r²SCAN gives an O atom (bonded to 1 In, 2 Ga and 1 Zn; 2.92 Å from the defect) at an O vacancy (charge 0; the missing O was bonded to 2 In and 2 Ga; nearest metals In at 1.6 Å, Ga at 2.0 Å, Ga at 2.4 Å, In at 2.6 Å and Zn at 2.9 Å) in non-crystalline InGaZnO4 (remark: such values missed their lab check; a learned potential made the glass) a ¹⁷O quadrupole coupling C_Q (eQV_zz/h) of -3.55 MHz and a quadrupolar asymmetry of 0.61.